Simulation summary

monoclinic CdMnPI (Cm), (001) in-plane biaxial strain of -2%
functional: LDA
net spin moment: 0.00 μ_B/atom

ZnNi3O4 (R-3m)
functional: PBE0
net spin moment: 0.00 μ_B/atom

rhombohedral MnPd (R-3m)
functional: PBE
remark: not the ground state
net spin moment: 2.12 μ_B/atom

trigonal CoAu2InSn (P3m1)
functional: WC
net spin moment: 0.31 μ_B/atom

WVS2Se2 (P3m1)
functional: optB88-vdW
net spin moment: 0.13 μ_B/atom

monoclinic CrGa4 (C2/m), (001) in-plane biaxial strain of -1%
functional: PBE
net spin moment: 0.00 μ_B/atom

cubic GdPtHgMg (F-43m), pressure: 1.5 GPa
functional: r²SCAN
net spin moment: 1.82 μ_B/atom

monoclinic CuZn2Mn9O16 (C2)
functional: PBE+U
net spin moment: 0.14 μ_B/atom

monoclinic lithium iridate (Li2IrO3) (C2/m), [001] axis strained uniaxially by +3%
functional: r²SCAN
net spin moment: 0.17 μ_B/atom

tetragonal Mn2SSe (P4mm), (001) in-plane biaxial strain of +1.5%
functional: PBE+rVV10L
net spin moment: 0.00 μ_B/atom

trigonal CoMg2 (P-3m1)
functional: PBE
net spin moment: 0.41 μ_B/atom

Fe6PdNi (P4/mmm), -3% biaxial strain in the (001) plane
functional: r²SCAN
net spin moment: 2.25 μ_B/atom

LaMnZn2 (P4/mmm)
functional: PBEsol
net spin moment: 0.81 μ_B/atom

NaFeO2 (R-3m), +1.6% uniaxial strain along [0001]
functional: HSE03
remark: doubtful: the run may have ended in a false, metastable or unconverged electronic or spin state
net spin moment: 0.25 μ_B/atom

MnHfO3 (R3c), -0.75% biaxial strain in the (0001) plane
functional: PBEsol+U
net spin moment: 0.00 μ_B/atom

ScMn3B4O12 (R32)
functional: PBE+U
net spin moment: 0.60 μ_B/atom

Co11Pd3 (P3m1), +2.4% biaxial strain in the (0001) plane
functional: PBE
net spin moment: 1.40 μ_B/atom

MnFePtNi (Pmmm), -1.6% biaxial strain in the (001) plane
functional: PBEsol
net spin moment: 0.00 μ_B/atom

orthorhombic TiVO4 (Pmmm), (001) in-plane biaxial strain of -0.5%
functional: r²SCAN
net spin moment: 0.17 μ_B/atom

rhombohedral bismuth ferrite (BiFeO3) (R3c), (10-10) in-plane biaxial strain of -1%
functional: HSEsol
net spin moment: 1.00 μ_B/atom
measured: BiFeO3 (perovskite): saturation moment per atom = 0.01 μB (in a saturating field, 5 K, weak ferromagnetism of canted antiferromagnet, epitaxial film, SQUID magnetometry)

tetragonal LaMnFeGe2 (I-4m2)
functional: RPBE
remark: doubtful
net spin moment: 0.49 μ_B/atom

tetragonal Ca4In2Mn2O11 (P4/mmm)
functional: r²SCAN
remark: not the ground state
net spin moment: 0.32 μ_B/atom

L12 MnNi3 (Pm-3m), [111] axis strained uniaxially by +1%
functional: PBE
net spin moment: 1.21 μ_B/atom
measured: unstrained Ni0.75Mn0.25 (Pm-3m): saturation moment per atom = 1.02 μB (atomically ordered)

monoclinic MnFe3B4 (Pm), (001) in-plane biaxial strain of +2%
functional: PBEsol
net spin moment: 0.65 μ_B/atom

orthorhombic LiVSiO4 (Cmcm)
functional: r²SCAN
net spin moment: 0.00 μ_B/atom

cubic RhCo (Fd-3m)
functional: PBE
net spin moment: 1.11 μ_B/atom

NaVPO5 (C2/c), spins ferromagnetic
functional: LDA+U
net spin moment: 0.12 μ_B/atom

orthorhombic NaCoSiO4 (Pnma)
functional: r²SCAN
net spin moment: 0.00 μ_B/atom

trigonal RuRhCo8 (P3m1), [11-20] axis strained uniaxially by -1%
functional: PBE
net spin moment: 1.29 μ_B/atom

orthorhombic LiMnRhO4 (Imma), [100] axis strained uniaxially by +1%
functional: PBEsol
net spin moment: 0.43 μ_B/atom

orthorhombic CoGaF5 (Cmcm)
functional: PBE+U
net spin moment: 0.00 μ_B/atom

monoclinic CoFe3B4 (Pm)
functional: LDA (VWN)
net spin moment: 0.41 μ_B/atom